Simulation summary

r2SCAN predicts that HfNbMn<sub>4</sub>Al<sub>2</sub> (space group P4/mmm, no. 123) has an E<sub>f</sub> of -0.22 eV atom⁻¹.
r2SCAN predicts that ordered In<sub>0.25</sub>Ga<sub>0.75</sub>N (space group Pmn2<sub>1</sub>, no. 31) has an E<sub>f</sub> of -0.50 eV atom⁻¹.
Measurements on BaSe (Fm-3m) find a formation enthalpy of -89 kcal/mol (298.15 K). r2SCAN+rVV10 predicts that BaSe (space group Immm, no. 71) has an E<sub>f</sub> of -2.25 eV atom⁻¹.
r2SCAN predicts that pyrite-type PdAs<sub>2</sub> has an E<sub>f</sub> of -0.34 eV atom⁻¹.
r2SCAN+rVV10 gives Pd<sub>3</sub>Hg<sub>5</sub>Te (space group I-4m2, no. 119) an E<sub>f</sub> of -0.19 eV atom⁻¹.
r2SCAN predicts that BaAlO<sub>2</sub>(O<sub>2</sub>) (space group P-1, no. 2) has an E<sub>f</sub> of -2.42 eV atom⁻¹.
r2SCAN+rVV10 predicts that Mo5P3 (space group Pmmn) has an E<sub>f</sub> of -0.48 eV atom⁻¹.
PBEsol gives SrScO (space group P2/m, no. 10) an E<sub>f</sub> of -2.00 eV atom⁻¹.
In the lab, Fe4N (Pm-3m) shows a formation enthalpy of -2.6 kcal/mol (298 K). r2SCAN gives Fe<sub>4</sub>N (space group P-4m2, no. 115) an E<sub>f</sub> of 0.10 eV atom⁻¹.
r2SCAN gives Ca<sub>4</sub>C<sub>3</sub> (space group R-3, no. 148) an E<sub>f</sub> of -0.06 eV atom⁻¹.
r2SCAN+U predicts that Cu<sub>2</sub>Zn<sub>2</sub>O<sub>3</sub> (space group Amm2, no. 38) (no spin) has an E<sub>f</sub> of -1.06 eV atom⁻¹.
r2SCAN+U+rVV10 predicts that NaNi<sub>3</sub>O<sub>6</sub> (space group Cm, no. 8) has an E<sub>f</sub> of -1.00 eV atom⁻¹.